| Crystal | Space group | System | Method | Result |
|---|---|---|---|---|
| Ag2CdSiSeTe3 | Cm | - | TASK | average electron effective mass 0.15 m₀ |
| Co2ZnSi (110) surface | No. 225 | 5.9 Å film | vdW-DF3-opt2 | density of states within about 0.2 eV of the Fermi energy 0.872 states/eV per atom |